1. LiRhSn4 (I4/mcm): r2SCAN meta-GGA lightness in the CIE L*a*b* color space 82, CIELAB red-green coordinate a* 1, color parameter b* 1, C* value in CIELAB color space 2
2. tetragonal Ca<sub>2</sub>RhIr<sub>3</sub>Ge<sub>4</sub> (P-4m2): r2SCAN meta-GGA lightness in the CIE L*a*b* color space 79, CIELAB red-green coordinate a* 3, color parameter b* 6, C* value in CIELAB color space 6
3. Ca2ZnAl (Fm-3m): r2SCAN meta-GGA lightness in the CIE L*a*b* color space 79, CIELAB red-green coordinate a* -5, color parameter b* -8, C* value in CIELAB color space 10
4. Ba2Ca3Al3Ge4 (P-62m): r2SCAN meta-GGA lightness in the CIE L*a*b* color space 70, CIELAB red-green coordinate a* 0.00, color parameter b* -4, C* value in CIELAB color space 4
5. tetragonal Sr<sub>4</sub>ZnIn<sub>3</sub> (P4/mmm): r2SCAN meta-GGA lightness in the CIE L*a*b* color space 82, CIELAB red-green coordinate a* 0.00, color parameter b* -1, C* value in CIELAB color space 1
6. tetragonal MgRu<sub>2</sub>Ge<sub>2</sub> (P4/mbm): r2SCAN meta-GGA lightness in the CIE L*a*b* color space 74, CIELAB red-green coordinate a* -4, color parameter b* 7, C* value in CIELAB color space 8
7. LaMgCu (P-62m): r2SCAN meta-GGA lightness in the CIE L*a*b* color space 83, CIELAB red-green coordinate a* -2, color parameter b* 7, C* value in CIELAB color space 7
8. monoclinic CaAuInAl (C2/m): r2SCAN meta-GGA lightness in the CIE L*a*b* color space 80, CIELAB red-green coordinate a* 1, color parameter b* -5, C* value in CIELAB color space 5
9. Ba2Ag2Zn3 (C2/m): r2SCAN meta-GGA lightness in the CIE L*a*b* color space 80, CIELAB red-green coordinate a* 3, color parameter b* 2, C* value in CIELAB color space 3
10. triclinic Ag<sub>4</sub>Cl<sub>5</sub> (P-1): r²SCAN+rVV10 lightness in the CIE L*a*b* color space 33, CIELAB red-green coordinate a* 0.00, color parameter b* -6, C* value in CIELAB color space 6
11. orthorhombic Y<sub>3</sub>Pt<sub>5</sub> (Cmcm): r2SCAN meta-GGA lightness in the CIE L*a*b* color space 80, CIELAB red-green coordinate a* -1, color parameter b* 5, C* value in CIELAB color space 5
12. CaY (P-3m1): r2SCAN meta-GGA lightness in the CIE L*a*b* color space 80, CIELAB red-green coordinate a* 0.00, color parameter b* -1, C* value in CIELAB color space 1